Computed values

Within hybrid DFT (HSE06), a (11-20)-oriented film of AgInTi (approximately 9 Å thick, with Au on the outermost Ag sites) is found to have a calculated bandgap energy of 0.00 eV.
A sheet of Sn2WMo2S10 (Cm) (2 layers) was studied in r2SCAN+D3(BJ)-ATM, where its calculated bandgap energy equals 0.43 eV.
A (110)-oriented film of MoRu3Si2 (film thickness ~8 Å, plane indexed on the ordered lattice) was studied in DFT (r2SCAN), where its calculated bandgap energy equals 0.00 eV.
CSiZr2 (#31) was studied in DFT-PBEsol, where its calculated bandgap energy equals 0.00 eV.
Within HISS+SOC, an atomically thin sheet of ordered Hf0.5Zr0.5S2 (#15) (1L nanosheet) is found to have a calculated bandgap energy of 2.38 eV.
Within r2SCAN+rVV10, a (010)-oriented surface of Al2CFe2La2 (#12) (film thickness 6.3 Å) is found to have a calculated bandgap energy of 0.00 eV.
A (110)-oriented surface of FeNbRu2 (#123) (film thickness 6.6 Å) was studied in hybrid DFT (HSE06), where its calculated bandgap energy equals 0.00 eV.
Within hybrid DFT (HSE06), a (11-20)-oriented surface of AuPdSbSn (#156) (film thickness 4.2 Å) is found to have a calculated bandgap energy of 0.00 eV.
Within DFT (r2SCAN), the (100) surface of SrRuPF (P4/nmm) (6.0 Å film) is found to have a calculated bandgap energy of 0.00 eV.
Within DFT-PBEsol, a (11-20)-oriented surface of N2TaY (#194) (film thickness 6.3 Å) is found to have a calculated bandgap energy of 0.00 eV.
Within DFT (r2SCAN), a (001)-oriented surface of CuPt (#141) (film thickness 15.2 Å) is found to have a calculated bandgap energy of 0.00 eV.
Within hybrid DFT (HSE06), GaIn2NSb2 (#156) is found to have a calculated bandgap energy of 0.00 eV.